Crystal, System, Functional, Remark, Result
0.25 ML O(hcp)/Ru(0001)-(2×2), "N atom (bonded to 3 F, and to Ru of the surface) of intact adsorbed NF3, θ = 0.99 nm⁻²", PBEsol ΔSCF on r²SCAN+rVV10 geometries, "its lab check passed, but had no case like this; at best metastable, as a reacted form is lower", Fermi-referenced N 1s XPS binding energy calibrated to a single measured peak 405.00 eV
pristine NiSi(010) in the Pnma setting with b as the smallest lattice parameter, "N atom (bonded to 2 C and Si, and to Si of the surface) of intact adsorbed SiH(NMe2)3, θ = 0.89 nm⁻²", PBEsol ΔSCF on r²SCAN+rVV10 geometries, "its lab check passed, but had no case like this; the thin slab distorts; the surface is metastable, as it has a lower form; at best metastable, as a reacted form is lower", Fermi-referenced N 1s XPS binding energy calibrated to a single measured peak 399.91 eV
"dried amorphous SiO2, with strained, exposed Si and 1.4 free OH per nm²", "N atom (bonded to 2 C and Hf, and to Si of the surface; one of 2 alike) of intact adsorbed HfCp(NMe2)3, coverage 0.69 per nm²", PBEsol ΔSCF on r²SCAN+rVV10 geometries, "its lab check passed, but had no case like this; one small patch, and a learned potential made the glass; the surface is metastable, as it has a lower form; partly dissociated, with a bond stretched by over 18%", BE(N 1s) relative to E_vac of the surface prior to adsorption (single-line experimental calibration) 405.04 eV
"Si(100)-(2×1), with one Cl on each dimer atom", "N atom (bonded to 2 C, and to Si of the surface) of intact adsorbed imidazole, coverage 0.85 per nm²", HSE06 ΔSCF on r²SCAN+rVV10 geometries, a bond of the surface opens, BE(N 1s) relative to E_vac of the surface prior to adsorption (single-line experimental calibration) 406.39 eV
gaseous (tert-butyl)tris(dimethylamido)tin (Sn(tBu)(NMe2)3), "N atom (bonded to 2 C and Sn; one of 3 alike), free molecule", r²SCAN ΔSCF on r²SCAN+rVV10 geometries, -, "binding energy Eb of the nitrogen 1s level with respect to the vacuum level on a scale anchored to one measured peak 403.19 eV; ΔEB(N 1s) relative to N bound to 3 H in NH3(g) -2.33 eV; N 1s binding-energy shift excluding final-state relaxation, relative to N coordinated to 3 H in gaseous NH3 -0.10 eV; final-state relaxation contribution to the N 1s chemical shift from nitrogen bonded to 3 hydrogen atoms in the free NH3 molecule -2.23 eV"
"HfO2(-111) (monoclinic, hydroxylated, 2.3 terminal OH nm⁻² + 2.3 bridging OH nm⁻²)", "N atom (bonded to 2 C, and to Hf of the surface) of intact adsorbed pyridine, θ = 0.76 nm⁻²", r²SCAN ΔSCF on r²SCAN+rVV10 geometries, "its lab check passed, but had no case like this", BE(N 1s) relative to E_vac of the surface prior to adsorption (single-line experimental calibration) 405.13 eV
AlN (10-10) face with all top aluminum sites singly occupied by NH2 and all top nitrogen sites singly occupied by hydrogen, "surface N atom (bonded to 3 H and Al; donating an H bond to F, donating an H bond to N; 0.1 Å above the adsorbate-free surface's top heavy atom) beside the adsorbed product of the step N-H* + WF6 → N-WF5* + HF, θ = 1.08 nm⁻²", r²SCAN ΔSCF on r²SCAN+rVV10 geometries, "its lab check passed, but had no case like this; the product may have lower forms", BE(N 1s) relative to E_vac of the surface prior to adsorption (single-line experimental calibration) 404.15 eV; N 1s core-level shift with respect to the substrate line 3.28 eV; initial-state term of ΔEB(N 1s) relative to the substrate line 1.85 eV; N 1s final-state shift vs. the substrate line 1.43 eV
(0001) face of beta-Si3N4 bearing 6.0 NH2 and 6.0 NH species per square nanometre, "surface N atom (bonded to 2 H and Si, and to Hf of the adsorbate; 0.1 Å above the adsorbate-free surface's top heavy atom) beside the adsorbed product of the step N-Hf(NH2)2(NEtMe)* + NH3 → N-Hf(NH2)3* + HNEtMe (earlier: Hf(NEtMe)4 binds at N-H and loses NEtMe as HNEtMe, then NH3 replaces the grafted group's NEtMe with NH2, releasing HNEtMe (twice)), θ = 0.67 nm⁻²", PBEsol ΔSCF on r²SCAN+rVV10 geometries, "its lab check passed, but had no case like this; the product may have lower forms", BE(N 1s) relative to E_vac of the surface prior to adsorption (single-line experimental calibration) 402.69 eV; N 1s core-level shift with respect to the substrate line 2.14 eV
"bare CoSi2(111), ending in a Si-Co-Si trilayer", "N atom (bonded to N and O) of intact adsorbed N2O, coverage 0.91 per nm²", RPBE ΔSCF on r²SCAN+rVV10 geometries, "its lab check passed, but had no case like this; at best metastable, as a reacted form is lower", Fermi-referenced N 1s XPS binding energy calibrated to a single measured peak 399.49 eV
bare Mo(110), "N atom (bonded to C and N, and to 2 Mo of the surface) of intact adsorbed benzotriazole, coverage 0.89 per nm²", PBEsol ΔSCF on r²SCAN+rVV10 geometries, "its lab check passed, but had no case like this", Fermi-referenced N 1s XPS binding energy calibrated to a single measured peak 399.62 eV
"GaN(10-10), with one F on each top Ga and one H on each top N", surface N atom (bonded to H and 3 Ga; donating an H bond to F; 1.6 Å below the surface's top heavy atom; one of 6 alike), PBEsol ΔSCF on r²SCAN+rVV10 geometries, "its lab check passed, but had no case like this", binding energy Eb of the nitrogen 1s level with respect to the vacuum level on a scale anchored to one measured peak 404.77 eV; N 1s core-level shift with respect to the substrate line 0.93 eV
amorphous HfO2 on an amorphous InGaZn4O7 substrate, added N atom (bonded to 1 Ga at 1.90 Å and 3 Zn at 1.92 to 2.04 Å; 1.5 Å into the amorphous InGaZn4O7 from the interface) at an O vacancy with 2 N in place of 2 O beside it (charge 0; 1.1 Å into the amorphous InGaZn4O7 from the interface) in a stack, r²SCAN ΔSCF on HSE06 geometries, atoms' shifts narrowly missed their lab check; one small model of the interface; includes a wider rearrangement of the stack, "XPS binding energy of N 1s from the valence-band edge of amorphous InGaZn4O7, with single-line calibration to experiment 394.71 eV"